Q: What does PBEsol give for ordered Mg₀.₅Zn₀.₅Te [P-4m2]?
A: The polycrystalline transverse sound velocity is 1.852 km s⁻¹ and the Debye temperature (elastic) is 197.9 K.